DFT results

Q: What does r2SCAN meta-GGA give for a Ga atom (bonded to 6 O; 3.79 Å from the defect) at interstitial H (charge +1; as a hydroxyl; nearest metals In at 2.6 Å, In at 2.6 Å, In at 2.6 Å, Zn at 2.7 Å and Zn at 3.0 Å) in amorphous InGaZnO4 (cooled at 3 K/ps) (remark: such values missed their lab check; a learned potential made the glass)?
A: The C_Q(⁷¹Ga) is 15.1 MHz and the quadrupolar asymmetry parameter η$_Q$ is 0.42.

Q: What does LAK on r2SCAN geometries give for a Ga atom (neighbours O at 1.91, 1.94, 2.01 and 2.11 Å; H at 1.60 Å; nearest metal Ga at 3.11 Å; 1.6 Å from the defect) at interstitial H (charge -1; as H on metal; nearest metals Ga at 1.6 Å, Ga at 2.9 Å, In at 2.9 Å, In at 3.0 Å and Ga at 3.2 Å) in amorphous ternary oxide containing indium and gallium in a mole ratio of 3 to 1 (remark: such values missed their lab check; a learned potential made the glass; usually not the lowest form at this charge)?
A: The C_Q(⁷¹Ga) is 17.5 MHz and the quadrupolar asymmetry parameter η$_Q$ is 0.25.

Task: estimate the LAK on r2SCAN geometries result for a Ga atom (neighbours O at 1.86, 1.86, 1.91 and 2.11 Å; H at 1.63 Å; nearest metal Zn at 2.97 Å; 1.63 Å from the defect) at an O vacancy holding one H (charge -1; as H on metal; the missing O was bonded to 1 In, 2 Ga and 1 Zn; nearest metals Ga at 1.6 Å, Ga at 1.8 Å, Zn at 2.5 Å, In at 2.8 Å and Ga at 3.3 Å) in amorphous 2:3:1 indium-gallium-zinc oxide (remark: such values missed their lab check; a learned potential made the glass; metals trap two of the electrons, and in HSE06 such forms are almost never as stable as charge +1).
Answer: C_Q(⁷¹Ga) -11.8 MHz and quadrupolar asymmetry parameter η$_Q$ 0.51

Q: What does LAK on r2SCAN geometries give for a Ga atom (bonded to 5 O; 3.52 Å from the defect) at an O vacancy (charge 0; the missing O was bonded to 2 In and 2 Ga; nearest metals Ga at 1.6 Å, In at 2.1 Å, Ga at 2.2 Å, In at 2.4 Å and Ga at 3.4 Å) in amorphous ternary oxide containing indium and gallium in a mole ratio of 2 to 1 (remark: such values missed their lab check; a learned potential made the glass; the structure isn't a minimum in HSE06)?
A: The C_Q(⁷¹Ga) is -15.5 MHz.

Task: estimate the LAK on r2SCAN geometries result for a Ga atom (bonded to 5 O; 3.65 Å from the defect) at an O vacancy holding one H (charge -1; as H on metal; the missing O was bonded to 1 In and 2 Ga; nearest metals Ga at 1.9 Å, In at 2.0 Å, Ga at 2.5 Å, Zn at 2.7 Å and In at 3.1 Å) in amorphous 1:2:1 indium-gallium-zinc oxide (remark: such values missed their lab check; a learned potential made the glass; metals trap two of the electrons, and in HSE06 such forms are almost never as stable as charge +1; includes a lasting rearrangement of the glass).
Answer: C_Q(⁷¹Ga) -9.2 MHz

Q: What does r2SCAN meta-GGA give for a Ga atom (bonded to 5 O; 3.25 Å from the defect) at interstitial H (charge -1; as H on metal; nearest metals Ga at 1.6 Å, Ga at 1.8 Å, Zn at 2.8 Å, Ga at 3.1 Å and In at 3.2 Å) in amorphous 1:4:1 indium-gallium-zinc oxide (remark: such values missed their lab check; a learned potential made the glass; usually not the lowest form at this charge)?
A: The C_Q(⁷¹Ga) is 17.5 MHz and the quadrupolar asymmetry parameter η$_Q$ is 0.69.

Task: estimate the r2SCAN meta-GGA result for a Ga atom (with a share of the trapped electrons; neighbours O at 1.83, 1.94 and 1.94 Å; nearest metal Ga at 2.41 Å; 3.44 Å from the defect) at interstitial H (charge -1; as a hydroxyl; nearest metals Ga at 2.3 Å, Zn at 2.6 Å, Zn at 2.7 Å, Ga at 2.7 Å and Ga at 3.4 Å) in amorphous ternary oxide containing gallium and zinc in a mole ratio of 1 to 5 (remark: such values missed their lab check; a learned potential made the glass; metals trap two of the electrons, and in HSE06 such forms are almost never as stable as charge +1).
Answer: C_Q(⁷¹Ga) 27.9 MHz and quadrupolar asymmetry parameter η$_Q$ 0.50

Task: estimate the LAK on r2SCAN geometries result for a Ga atom (with a share of the trapped electrons; neighbours O at 1.91, 1.98, 2.08 and 2.10 Å; nearest metal In at 2.75 Å; 1.63 Å from the defect) at an O vacancy holding one H (charge -1; as H on metal; the missing O was bonded to 1 In and 2 Ga; nearest metals Ga at 1.6 Å, In at 1.7 Å, Ga at 2.1 Å, Ga at 3.2 Å and Ga at 3.8 Å) in amorphous ternary oxide containing indium and gallium in a mole ratio of 1 to 2 (remark: such values missed their lab check; a learned potential made the glass; metals trap two of the electrons, and in HSE06 such forms are almost never as stable as charge +1; the sign means little, as η is near 1).
Answer: C_Q(⁷¹Ga) -14.6 MHz and quadrupolar asymmetry parameter η$_Q$ 0.80

Q: What does r2SCAN meta-GGA give for a Ga atom (bonded to 5 O; 3.90 Å from the defect) at an O vacancy with one H 3.3 Å away (charge -1; as H on metal; the missing O was bonded to 3 In and 1 Zn; the metals nearest to the vacant site are In at 1.7 Å, In at 2.1 Å, In at 2.5 Å, In at 2.7 Å and Zn at 3.7 Å) in amorphous 3:1:2 indium-gallium-zinc oxide (remark: such values missed their lab check; a learned potential made the glass; it may ionize in a larger cell; metals trap two of the electrons, and in HSE06 such forms are almost never as stable as charge +1)?
A: The C_Q(⁷¹Ga) is -20.0 MHz and the quadrupolar asymmetry parameter η$_Q$ is 0.81.

Task: estimate the r2SCAN meta-GGA result for a Ga atom (bonded to 4 O; 3.78 Å from the defect) at an O vacancy (charge +2; the missing O was bonded to 3 Ga; nearest metals Ga at 2.0 Å, Ga at 2.5 Å, Ga at 3.1 Å, Ga at 3.5 Å and Ga at 3.5 Å) in amorphous ternary oxide containing gallium and zinc in a mole ratio of 2 to 1 (remark: such values missed their lab check; a learned potential made the glass).
Answer: C_Q(⁷¹Ga) 17.5 MHz and quadrupolar asymmetry parameter η$_Q$ 0.52

Q: What does LAK on r2SCAN geometries give for a Ga atom (neighbours O at 1.81, 1.83 and 1.85 Å; H at 1.67 Å; nearest metal Ga at 2.83 Å; 1.67 Å from the defect) at an O vacancy holding two H (charge +2; as one H on metal and a hydroxyl; the missing O was bonded to 3 Ga; nearest metals Ga at 1.8 Å, Ga at 1.8 Å, Ga at 2.5 Å, Ga at 3.3 Å and Ga at 3.4 Å) in amorphous ternary oxide containing gallium and zinc in a mole ratio of 5 to 1 (remark: such values missed their lab check; a learned potential made the glass)?
A: The C_Q(⁷¹Ga) is -15.6 MHz and the quadrupolar asymmetry parameter η$_Q$ is 0.11.

Q: What does r2SCAN meta-GGA give for a Ga atom (bonded to 4 O; 2.90 Å from the defect) at interstitial H (charge -1; as H on metal; nearest metals Ga at 1.6 Å, Ga at 2.8 Å, Ga at 2.9 Å, Ga at 3.0 Å and Ga at 3.2 Å) in amorphous Ga$_2$O$_3$ (a-Ga$_2$O$_3$) (remark: such values missed their lab check; a learned potential made the glass; usually not the lowest form at this charge)?
A: The C_Q(⁷¹Ga) is 33.9 MHz and the quadrupolar asymmetry parameter η$_Q$ is 0.26.

Task: estimate the r2SCAN meta-GGA result for a Ga atom (bonded to 5 O; to 6 O without the defect; 3.54 Å from the defect) at interstitial H (charge -1; as H on metal; nearest metals Zn at 1.8 Å, In at 1.8 Å, In at 2.7 Å, Zn at 3.3 Å and Zn at 3.3 Å) in amorphous 3:2:1 indium-gallium-zinc oxide (remark: such values missed their lab check; a learned potential made the glass; usually not the lowest form at this charge).
Answer: C_Q(⁷¹Ga) -24.2 MHz and quadrupolar asymmetry parameter η$_Q$ 0.46

Task: estimate the LAK on r2SCAN geometries result for a Ga atom (bonded to 4 O; 3.37 Å from the defect) at an O vacancy holding one H (charge +1; as H on metal; the missing O was bonded to 3 In and 1 Zn; nearest metals Zn at 1.9 Å, In at 2.1 Å, In at 2.2 Å, In at 2.8 Å and Zn at 3.0 Å) in amorphous 5:1:3 indium-gallium-zinc oxide (remark: such values missed their lab check; a learned potential made the glass).
Answer: C_Q(⁷¹Ga) -19.3 MHz

Task: estimate the r2SCAN meta-GGA result for a Ga atom (bonded to 5 O; to 4 O without the defect; 3.97 Å from the defect) at interstitial H (charge -1; as a hydroxyl; nearest metals In at 2.4 Å, Ga at 2.5 Å, In at 2.8 Å, In at 2.8 Å and In at 3.2 Å) in amorphous In-Ga-Zn oxide (In:Ga:Zn = 2:1:1) (remark: such values missed their lab check; a learned potential made the glass; it may ionize in a larger cell; metals trap two of the electrons, and in HSE06 such forms are almost never as stable as charge +1; includes a lasting rearrangement of the glass).
Answer: C_Q(⁷¹Ga) -13.2 MHz and quadrupolar asymmetry parameter η$_Q$ 0.73

Task: estimate the LAK on r2SCAN geometries result for a Ga atom (neighbours O at 1.86, 1.92, 1.93 and 2.15 Å; H at 1.54 Å; nearest metal Ga at 3.04 Å; 1.54 Å from the defect) at interstitial H (charge -1; as H on metal; nearest metals Ga at 1.5 Å, Ga at 2.3 Å, Ga at 2.9 Å, Ga at 3.3 Å and In at 3.4 Å) in amorphous ternary oxide containing indium and gallium in a mole ratio of 1 to 5 (remark: such values missed their lab check; a learned potential made the glass; usually not the lowest form at this charge).
Answer: C_Q(⁷¹Ga) -33.6 MHz and quadrupolar asymmetry parameter η$_Q$ 0.36